First-principles data

hafnia in #29, F–Zr defect pair (FO–ZrHf), lowest-energy configuration for each charge state / DD-r²SCAN (remark: not checked against measurements) / relaxation volume (charge 0): 3.8 Å³